First-principles data

LDA run on Ni2In-type SnMn₂, treated as non-magnetic finished: N(E) within ~0.4 eV of EF = 2.181 states/eV per atom
PBEsol run on Ga₁₂Zr (Fm-3m) finished: wavenumber of the lowest-lying optical phonon at the Brillouin zone centre (negative if imaginary) = -84.94 1/cm
r²SCAN run on BiAuCs₂ (Cmcm), (100) plane strained biaxially by +3% finished: harmonic mean of the directional hole effective masses = 1.277 m0, strain-induced change in total energy = 7.056 meV per atom, mean in-plane normal stress in the tension-positive convention = 0.833 GPa
HSE06+D3(BJ) run on CH₃BrClF (Pnma) finished: calculated min. direct gap = 4.377 eV, harmonic mean of the directional hole effective masses = 1.859 m0
PBEsol+DMFT run on CuIrMg₂O₆ (R3) finished: maximum dynamically screened moment of a d shell in the paramagnetic state = 0.008 Bohr magnetons, largest equal-time local magnetic moment of any d shell = 0.295 Bohr magnetons, mass enhancement m*/m = 1.000
HSE06 run on Mn₃CaSiGe₃O₁₂ (R-3), keeping the CaCu₃SiGe₃O₁₂ lattice finished: magnetic moment = 0.75 Bohr magnetons per atom
r²SCAN run on CuGe₄Se₃Te₂ (I4mm), P = 4 GPa finished: N(E) within ~0.2 eV of EF = 0.333 states/eV per atom
HSE06 run on Zr₂LaNaO₆ (R3) (remark: doubtful: it includes the strain energy of another functional's geometry) finished: enthalpy of formation = -3.36 eV per atom
PBEsol run on In₃Al₃P₂N₃Sb (Pmm2), (100) plane strained biaxially by +1% finished: N(E) within ~0.4 eV of EF = 0.262 states/eV per atom, strain-induced change in total energy = 1.439 meV per atom, mean in-plane normal stress in the tension-positive convention = 1.410 GPa
LDA run on Pd2Pt2Al (I4/mmm) finished: N(E) within ~0.2 eV of EF = 0.983 states/eV per atom
PBEsol run on LuS₂ (C2/m) finished: mean atomic volume = 20.9 A^3/atom
PBE+U run on Al₇Pt₂Eu₃ (R-3m) finished: enthalpy of formation = -0.58 eV per atom